| formula | symmetry | case | functional | result |
|---|---|---|---|---|
| PtCs$_2$C$_2$ | P$\bar{3}$m1 | (11$\bar{2}$0) face, film thickness 5.8 Å | HSE06@PBE | conduction band minimum below the vacuum level 0.61 eV |
| HgMg$_2$ | Pnma | neutral native Hg interstitial (Hg$_{\mathrm{i}}$), supercell of 24 atoms, under magnesium-rich conditions | DFT (PBEsol) | E$_f$ 2.15 eV |